At the MACE-MPA-0 (machine-learned potential) level, Mg4InGaNb2N8 in #6 (remark: without LO-TO splitting) shows an ω_max(Γ) of 723 cm⁻¹.

At the GGA-PBEsol level, In2Al3As5 in #44 (remark: without LO-TO splitting) shows an ω_max(Γ) of 350 cm⁻¹.

According to r2SCAN+D3(BJ), CaAl2S4 in #166 (+3% shear strain between [1-100] and [0001]) (remark: without LO-TO splitting) has an ω_max(Γ) of 599 cm⁻¹.

At the PET-OMat-S (machine-learned potential) level, RbLi2Sb in #160 (remark: without LO-TO splitting) shows an ω_max(Γ) of 376 cm⁻¹.

According to HSEsol, TiNi2 in #227 (remark: without LO-TO splitting) has an ω_max(Γ) of 432 cm⁻¹.

According to GGA-PBEsol, TaNbCo4Al6 in #139 (+1% biaxial strain in the (100) plane) (remark: without LO-TO splitting) has an ω_max(Γ) of 385 cm⁻¹.

According to r2SCAN meta-GGA, Ag2InGaS4 in #121 (remark: without LO-TO splitting) has an ω_max(Γ) of 342 cm⁻¹.

At the PET-MAD-S 1.6 (machine-learned potential) level, Ba3Lu2O7 in #139 (at 3 GPa) (remark: without LO-TO splitting) shows an ω_max(Γ) of 587 cm⁻¹.

According to r2SCAN meta-GGA, SrCa3Te2S2 in #65 (remark: without LO-TO splitting) has an ω_max(Γ) of 264 cm⁻¹.

At the PET-OMat-S (machine-learned potential) level, MgScZn in P-62m (remark: without LO-TO splitting) shows an ω_max(Γ) of 273 cm⁻¹.

According to GGA-PBEsol, Zr3Cu2NiGa3 in #189 (remark: without LO-TO splitting) has an ω_max(Γ) of 245 cm⁻¹.

At the HSEsol level, Rb2Cu2HfS4 in #21 (+3% uniaxial strain along [001], other dimensions held) (remark: without LO-TO splitting) shows an ω_max(Γ) of 394 cm⁻¹.

According to Stillinger-Weber (force field), CdHgSTe in #8 (+1.2% shear strain between [010] and [001]) (remark: without LO-TO splitting) has an ω_max(Γ) of 344 cm⁻¹.

At the HSE06 hybrid DFT level, Ag2Cu3Zn in #123 (remark: without LO-TO splitting) shows an ω_max(Γ) of 198 cm⁻¹.

At the HSE06 hybrid DFT level, Mg2AsP7 in #1 (+2% biaxial strain in the (001) plane) (remark: without LO-TO splitting) shows an ω_max(Γ) of 488 cm⁻¹.

At the r2SCAN meta-GGA level, BaHfAs2O8 in #12 (on the lattice of BaTiAs2O8) (remark: without LO-TO splitting) shows an ω_max(Γ) of 971 cm⁻¹.